DFT results

[HSE06 ΔSCF on r2SCAN+rVV10 geometries] AlN(0001) with its top Al layer fully capped by OH and H₂O in a 3:1 ratio, F atom (no bond to the surface; accepting 3 H bonds from O) of reacted HF (split into F (with no bond to the surface) and H (on O)), adsorbed at a surface density of 1.00 × 10¹⁴ per cm² (remark: not checked against measurements; the slab has an unscreened polarization field; the surface is metastable, as it has a lower form; other products may be lower): F 1s core-electron binding energy shift (ΔCEBE) relative to F bound to H in an isolated HF molecule = -5.19 eV
[r2SCAN ΔSCF on r2SCAN+rVV10 geometries] fluorinated m-HfO₂(001) with 7.6 bridging F/nm², F atom (bonded to Mo; F-Mo 1.80 Å; one of 2 alike) of intact adsorbed MoF6, adsorbed at a surface density of 0.95 × 10¹⁴ per cm² (remark: not checked against measurements; one of several forms of this termination; the surface is metastable, as it has a lower form; partly dissociated, with a bond stretched by over 18%; at best metastable, as a reacted form is lower; less sure, as electrons probably drifted into a level that the hole pulls down): F 1s core-electron binding energy shift (ΔCEBE) relative to F bound to Mo in an isolated MoF₆ molecule = -1.22 eV, final-state contribution to the F 1s core-level shift relative to F bonded to Mo in gas-phase MoF₆ = -1.60 eV